Calculated properties

r2SCAN predicts that Sc3ZrC2NH2 (R3m) has a volume of 11 Å³ per atom. r²SCAN+rVV10 gives Bi2SeS2(100) surface (Pnma) an ionization energy of 5.6 eV. r²SCAN+U gives Mn4Sb2O9 (P3c1) a density of 5.75 g/cm³ and an energy above competing phases of 17 meV/atom. r²SCAN+rVV10 gives BiCoS (P2_13) a magnetic moment of 0.0 μB per atom. r²SCAN+rVV10 predicts that CuC12As4N12F31(001) surface (P1) has a surface energy of 0.1 J/m². r²SCAN+rVV10 predicts that ZnSnP2(0001) surface (R-3m) has a work function of 6.1 eV. r2SCAN gives Ta2WCo3Ga2As (C222) a magnetic moment of 0.0 μB per atom. r2SCAN gives ScTaGe (P-62m) a magnetic moment of 0.0 μB per atom. r2SCAN predicts that RuIr2Zn9 (I4/mmm) has a shear modulus of 65 GPa and a Young's modulus of 172 GPa. r2SCAN predicts that Sr2Si3O8 (P2_1) has a formation energy of -3.2 eV per atom. r2SCAN predicts that the neutral point defect V_Cd in KCdAlP2 (P2/m) has a change of the net moment by a vacancy of 0.00 μB. r2SCAN gives BiAlSiO5(101) surface (P2_1/c) a surface energy of 0.9 J/m². GW (G0W0@r²SCAN) gives RhBO3 (R-3c) (start: r²SCAN) a theoretical band gap of 2.7 eV. HSE06+D3 predicts that WBS4 (P2_1) has a magnetic moment of 0.0 μB per atom. r²SCAN+rVV10 predicts that La2SnO (P4/nmm) has a magnetic moment of 0.0 μB per atom. r2SCAN predicts that BaGdO2F(140) surface (Imma) has a surface energy of 0.8 J/m². r²SCAN+rVV10 gives Lu2HfSnS6(001) surface (C2/m) an ionization energy of 5.5 eV. r²SCAN+rVV10 gives rhombohedral GeSe (R3m) an elongation of the equilibrium shape of 1. HSE06 gives InGeSiSb (Cc) a theoretical least direct gap of 0.78 eV. HSE06 predicts that Mg38GeO40 (P1) has a formation energy of -2.7 eV per atom. r2SCAN predicts that CoNi2CuGa6 (P3m1) has a volume of 14 Å³ per atom. r2SCAN predicts that NiCo3Sn6Te6 (P1) has a density of 7.37 g/cm³, an energy above competing phases of 15 meV/atom, a cohesive energy of 3.46 eV/atom and a states at Fermi level of 0.27 per eV per atom. r2SCAN gives the (100) surface of Mn31ReN32 (Pm-3m) a surface energy of 1.0 J/m². r²SCAN+rVV10 gives Sb7Te (R3m) a density of 6.68 g/cm³, an energy above competing phases of 47 meV/atom, a cohesive energy of 2.74 eV/atom and a states at Fermi level of 0.38 per eV per atom.